Simulation summary

We ran DFT-LDA on a 2D sheet of AsP₅ (remark: doubtful) and found that its electron affinity is 4.46 eV.
When a 2D sheet of TiSn₂S₆ is calculated with r²SCAN, the electron affinity is 6.24 eV.
We ran LAK on a 2D sheet of SnSSe (P6₃mc, no. 186) (3-layer stack) (remark: doubtful) and found that its electron affinity is 5.90 eV.
We ran r²SCAN on the (100) surface of In4GaAs5 (I-4m2) (6.4 Å film) and found that its electron affinity is 4.50 eV.
We ran r²SCAN on a (1 0 0)-oriented surface of In₃NSb₂ (I-4m2, no. 119) (film thickness 6.3 Å) and found that its electron affinity is 4.42 eV.
We ran HISS+SOC on a (010) surface slab of KLi₂Sb (ca. 14 Å thick, in the ordered crystal's own setting, outermost Li sites occupied by Ag) and found that its electron affinity is 2.22 eV.
When a 2D sheet of Bi₂Sb₄S₄Te₅ (Cm, no. 8) (2-layer stack) is calculated with optPBE-vdW, the electron affinity is 4.82 eV.
When a (0 1 0)-oriented surface of RbSiH₃ (silyl rubidium) (P2₁/m, no. 11) (film thickness 13.4 Å) is calculated with r²SCAN, the electron affinity is 1.50 eV.